r2SCAN+rVV10 run on Fr2MnS2 in No. 72 finished: splitting between the top valence band and the next same-spin band = 0.00 eV
r2SCAN+U run on Ni2Mo3O8 in P63mc finished: splitting between the top valence band and the next same-spin band = 0.00 eV